Calculated properties

r2SCAN predicts that ordered AgSn0.5Si1.5As3 in P1, no. 1 has a compression modulus of 65 GPa.
vdW-DF2 predicts that silver incorporated on the indium sublattice in Co2InY in Pmma, no. 51 (1/8 substitution) (remark: doubtful: it includes the strain energy of another functional's geometry) has a substitutional energy of -0.12 eV.
PBEsol predicts that AuSbSrTe3 in P2_1/m, no. 11 (remark: doubtful) has an orientationally averaged effective hole mass (harmonic average) of 0.333 m_e.
HSE06 gives BaCaZnP2 in Cmc21 a theoretical band-gap energy of 1.26 eV.
r2SCAN+rVV10 predicts that HfNiGe in F-43m has an average volume per atom of 16.3 Å3/atom.
mBEEF gives Cu11LaNi in P-1, no. 2 a density of states within about 0.4 eV of the Fermi energy of 0.354 states/eV per atom.
SevenNet-0 (machine-learned potential) predicts that mercury incorporated on the aluminum sublattice (next to 6 Al and 6 Ti) in r-Al2Ti (1/16 substitution) has a substitutional energy of 0.75 eV.
r2SCAN+SOC predicts that the (001) surface of LaPt2Zn4 in P42/mnm (10.5 Å film) (remark: doubtful) has a density of states within about 0.2 eV of the Fermi energy of 0.480 states/eV per atom.
PBEsol predicts that AuPO4 (gold(III) phosphate) in C2/c, no. 15 has an isotropic shear modulus μ (Hill approximation) of 16.46 GPa, a Hill Young's modulus E_H of 41.65 GPa, a Poisson's ratio ν_H in the Hill approximation of 0.265, a longitudinal wave speed c_L in a polycrystal of 3.034 km s⁻¹, a transverse wave speed c_T in a polycrystalline solid of 1.716 km s⁻¹ and a Θ_D (elastic) of 233.2 K.
r2SCAN+D4 gives an ultrathin sheet of C2CaF6O6S2 in R-3, no. 148 (1-layer) an E_vac − E_CBM of 0.95 eV.
r2SCAN predicts that the (010) face of Ag2F4Pd in P2_1/c, no. 14 (4.4-Å-thick slab) has an ionization potential (IP) of 6.87 eV.
r2SCAN predicts that the (100) face of IrSi (iridium monosilicide) in P2_1/c, no. 14 (16.8-Å-thick slab) has a density of states within about 0.2 eV of the Fermi energy of 0.314 states/eV per atom.
BEEF-vdW gives magnesium incorporated on the aluminum sublattice in MnAl (manganese aluminum) in Pm-3m, no. 221 (1/16 substitution) (remark: doubtful: it includes the strain energy of another functional's geometry) a substitutional energy of 0.97 eV.
HISS predicts that Pt5Ti in Cmmm, no. 65 has a theoretical band-gap energy of 0.00 eV.
LDA+SOC predicts that the (10-10) face of ordered Zr0.5Ti0.5Mn2 in P-3m1, no. 164 (4.1-Å-thick slab) has a density of states within about 0.2 eV of the Fermi energy of 1.763 states/eV per atom, a maximum local spin moment of 3.004 μ_B and a largest magnitude of the atomic orbital moment μ_L of 0.019 μ_B.
PET-MAD-S 1.6 (machine-learned potential) gives bismuth incorporated on the selenium sublattice (site 3 of 7) in ordered TaWS0.5Se3.5 in P3m1, no. 156 (1/21 substitution) (remark: doubtful: it includes the strain energy of another functional's geometry) a substitutional energy of 1.94 eV.
SOGGA11 gives indium incorporated on the silicon sublattice in Cu2SSe2Si in Cmc2_1, no. 36 (1/6 substitution) a substitutional energy of -0.01 eV.
HSE06 predicts that the (11-20) surface of KZnP in P63/mmc (6.1 Å film) has a theoretical band-gap energy of 1.77 eV.
LDA gives neutral boron in an interstitial position in AgLa2Si2 in P4/mbm, no. 127 (30-atom host supercell) a density of states within about 0.4 eV of the Fermi energy of 0.535 states/eV per atom.
HSEsol predicts that B11 TiAu in P4/nmm has a density of states within about 0.4 eV of the Fermi energy of 0.380 states/eV per atom.
r2SCAN+D3(BJ)-ATM gives the (110) face of Cl2IRbSn in P2_1/m, no. 11 (9.2-Å-thick slab) a specific surface energy of 0.15 J/m^2.
SevenNet-l3i5 (machine-learned potential) gives Sc substituting for Pd (site 1 of 2) in D022 TaPd3 in I4/mmm (1 in 27) a substitutional energy of 0.50 eV.
MGGAC predicts that the (100) face of AgGaS2 (silver gallium sulfide) in Pmn2_1, no. 31 (5.8-Å-thick slab) has a theoretical smallest valence-to-conduction band gap at the same k-point of 2.357 eV. Measurements on bulk AgGaS2 (chalcopyrite, I-42d) find a band gap of 2.75 eV.
r2SCAN gives germanium incorporated on the silicon sublattice (site 1 of 2) in AgCaLaSi3 in Fmmm, no. 69 (1/12 substitution) a unit cell dimension a of 8.351 Å, a b-axis lattice constant of 8.781 Å, a unit-cell parameter c of 14.52 Å, an average nearest-neighbor distance at the 3-coordinate dopant site of 2.441 Å and a volumetric strain based on volume per atom of 0.489 %.
rVV10 predicts that niobium incorporated on the zirconium sublattice (next to 6 Se) in S2Se4TiZr2 in P3m1, no. 156 (1/8 substitution) has a density of states within about 0.4 eV of the Fermi energy of 0.373 states/eV per atom.
HISS gives the (110) face of ordered Sn0.5Ge0.25Si0.25 in I-42d, no. 122 (6.4 Å layer with hydrogen surface passivation) an E_vac − E_CBM of 3.09 eV.
PBEsol predicts that a neutral chromium-on-cobalt antisite in CoCr3Nb2 in R-3m, no. 166 (24-atom supercell, elemental reference states) has a defect formation enthalpy ΔH_f of 0.30 eV.
LDA predicts that Rh substituting for Cu (next to 6 Ag and 6 Cu) in Ag3Cu2Al2 in R3m (1 in 8) has a density of states within about 0.4 eV of the Fermi energy of 0.323 states/eV per atom.
r2SCAN predicts that the (100) face of Co7V3 in C2/m, no. 12 (6.2-Å-thick slab) (remark: doubtful) has an E_vac − E_F of 4.07 eV.
r2SCAN gives the (110) face of AlCr4 in I4/m, no. 87 (13.6-Å-thick slab) (remark: doubtful: it includes the strain energy of another functional's geometry) a specific surface energy of 3.69 J/m^2.
r2SCAN gives the (110) surface of Fe4ZnGa in C2/m (14.0 Å film) (remark: doubtful) a spin polarization near the Fermi level of -21.57 %.
MS0 predicts that the (010) face of BaZnO2 (barium zincate) in Pna2_1, no. 33 (11.0-Å-thick slab) has an E_vac − E_CBM of 1.19 eV.